crystal	space group	case	method	remark	result
O5 Ti1 W1	Pmc2₁, orthorhombic	-	PET-OMAD-S (machine-learned potential)	-	softest optical mode frequency at q = 0 (negative if unstable) 70.75 cm⁻¹
MgHg5S6	R32	-	PBEsol	-	ΔEf -0.3 eV atom⁻¹
Ni1 Ru2 Ti1	P4/mmm, tetragonal	-	MACE-MPA-0 (machine-learned potential)	without LO-TO splitting	highest Γ-point phonon frequency 205 cm⁻¹
Ga1 Mn1 Rh2	Fm3̄m, cubic	cell parameters taken from Co₂MnGa	PBEsol	-	density of states N(E) averaged over approximately EF ± 0.2 eV 0.424 states/eV per atom; avg. Fermi velocity vF 2.464 10⁵ m/s; spin polarisation in the vicinity of the Fermi level 88.47 %; max. atomic spin moment ms 3.054 μB
Ag6 Cd1 In1	P4/mmm, tetragonal	-	HSE06	-	V/N 19 Å³/atom
Al6 Ga2 Mn1	P6̄2m, hexagonal	-	LDA	without LO-TO splitting	highest Γ-point phonon frequency 333 cm⁻¹
As1 Ni2 Pd1 Te1	P2₁/m, monoclinic	-	SevenNet-0 (machine-learned potential)	-	ΔEf -0.3 eV atom⁻¹
C₂₆H₁₆O₂	P2₁/c, monoclinic	under an applied pressure of 1 GPa	r2SCAN+D3(BJ)	-	direction-averaged hole mass mh (harmonic mean) 1.608 mₑ